Simulation summary

Formula & Space group & System & Method & Remark & Result & expt. \\
\hline
MnTe2 & P-3m1 & - & rVV10 & - & density of states within about 0.2 eV of the Fermi level 0.564 states/eV per atom; mean Fermi velocity 4.390 10⁵ m/s; spin polarisation near the Fermi level 27.33 %; largest spin moment on one atom 3.244 μB; orbital moment of the most magnetic element 0.077 μB; shear modulus (Hill average) 14.73 GPa & MnTe2 (cubic, Pa-3): ordered moment 5 μB (for Mn, 4.2 K) \\
(100) MgPt4Pd4 surface & I4/mmm & thickness t = 8.3 Å & MVS & - & density of states within about 0.2 eV of the Fermi level 1.267 states/eV per atom & - \\
HfTaNb & I4mm & - & rVV10 & - & density of states within about 0.2 eV of the Fermi level 1.352 states/eV per atom; mean Fermi velocity 3.647 10⁵ m/s & - \\
HfFeGe & I4/mmm & - & BEEF-vdW & - & density of states within about 0.2 eV of the Fermi level 0.605 states/eV per atom; spin polarisation near the Fermi level -2.73 %; largest spin moment on one atom 2.178 μB & - \\
(100) MgLaSn surface & P4/nmm & thickness t = 13.8 Å & optB88-vdW & - & density of states within about 0.2 eV of the Fermi level 0.959 states/eV per atom & - \\
(11-20) Ir2Rh7 surface & P-31m & thickness t = 4.6 Å & PBEsol & doubtful & density of states within about 0.2 eV of the Fermi level 1.627 states/eV per atom & - \\
Sr2Ca & I4/mmm & (110) surface, 14.5 Å film & PBEsol & - & density of states within about 0.2 eV of the Fermi level 1.299 states/eV per atom & - \\
(10-10) Hf2Zr7 surface & P-62m & thickness t = 14.9 Å & PBEsol & - & density of states within about 0.2 eV of the Fermi level 1.333 states/eV per atom & - \\